Calculations on ScInN2 [P4/mmm] (+1% [110] uniaxial strain) with LAK yield a CBM effective mass of 0.14 m_0.